Simulation summary

TlNa$_{4}$Cl$_{5}$ in Immm, orthorhombic was studied in vdW-DF-cx (remark: without LO-TO splitting), where its highest zone-center phonon frequency equals 226 cm-1.

Within SevenNet-0 (machine-learned potential), EuMg2AgSi in I4mm (remark: without LO-TO splitting) is found to have a highest zone-center phonon frequency of 252 cm-1.